First-principles data

Compound, Space group, Method, Shear sound speed (polycrystalline) [km/s], Debye temperature derived from elastic moduli [K]
triclinic ZnHgGe₂P₂As₂, No. 1, MACE-MPA-0 (machine-learned potential), 2.116, 248.1
Cd4SeTe2S, Pm, PBEsol, 1.577, 169.9
monoclinic Cu₂HgSiS₃Se, No. 8, PBEsol, 2.258, 280.2
monoclinic Sr₄Al₂Ge₂AsP, No. 6, PBEsol, 2.280, 247.6
orthorhombic Cs₄Ca₂Cl₄I₃Br, No. 38, PET-OMAD-S (machine-learned potential), 1.360, 133.9
rhombohedral Y₅Sc₃As₇P, No. 160, PET-OMAD-S (machine-learned potential), 3.125, 367.8
monoclinic Sc₂PtRh₇In₆, No. 6, PET-OMat-S (machine-learned potential), 2.268, 294.6
Mg2Hg4S2TeSe3, Cm, MACE-MPA-0 (machine-learned potential), 1.457, 158.2
orthorhombic Fe₃Ni₃Pd₂, No. 65, PET-OMat-S (machine-learned potential), 2.918, 418.5
tetragonal Ti₄WMn₅, No. 123, PBEsol, 3.184, 453.1
CuAu3In5Sn3, Cm, MACE-MPA-0 (machine-learned potential), 1.352, 156.1
orthorhombic Ni₂Pt₂Al₃Si₅, No. 42, MACE-MPA-0 (machine-learned potential), 2.658, 359.1
tetragonal Mn₄AlZn₃, No. 139, MACE-MPA-0 (machine-learned potential), 3.058, 425.4
monoclinic K₂HfZrO₆, No. 8, MACE-MPA-0+D3(BJ) (machine-learned potential), 2.913, 397.1
AgPd3Au2Sn8, Pm, PET-MAD-S 1.6 (machine-learned potential), 1.490, 177.3
cubic Cr₄Ru₈Be₃Sn, No. 221, MACE-MPA-0 (machine-learned potential), 3.055, 436.4
triclinic Mn₃Fe₆Co₄Ni₂, No. 2, MEAM (force field), 2.645, 391.1
monoclinic La₃Y₅Bi₄As₂Te₂, No. 8, MACE-MPA-0 (machine-learned potential), 2.146, 225.5
cubic Sc₂Zr₆SO, No. 225, r2SCAN, 3.305, 397.2
orthorhombic V₂NiRu₇Si₆, No. 42, PET-OMat-S (machine-learned potential), 3.074, 440.2
rhombohedral CuFeSb, No. 160, PBEsol, 2.214, 294.9
Mg2Pd10Al3Ga, Amm2, PET-OMat-S (machine-learned potential), 2.408, 324.9
monoclinic Cu₂CdGeSeS₃, No. 8, MACE-MPA-0 (machine-learned potential), 2.207, 266.2
Cu3AlGa2Te6, P31m, r2SCAN, 1.936, 213.7
tetragonal Cd₄SeSPo₂, No. 82, PBEsol, 1.421, 151.2
orthorhombic MgIn₂Y₃Zn₃, No. 38, PET-OMAD-S (machine-learned potential), 2.478, 294.5
Mg5CdLa8Ge2, I4/mmm, PET-OMAD-S (machine-learned potential), 1.582, 173.4
FrAgSnCl2F4, C2, PBEsol, 1.141, 129.8
Ta3VCr2Co2, I4mm, PBEsol, 2.339, 329.8
rhombohedral Hf₃TaSb₄, No. 146, PET-OMat-S (machine-learned potential), 2.020, 241.3
MnNi2Al3, P4/mmm, PBEsol, 3.765, 545.5
rhombohedral Ta₂VMo₃, No. 166, PET-OMAD-S (machine-learned potential), 2.290, 304.5